Simulation summary

We ran LDA on tetragonal SrTiPt (P4/nmm, No. 129) and found that its formation energy is -0.66 eV/atom.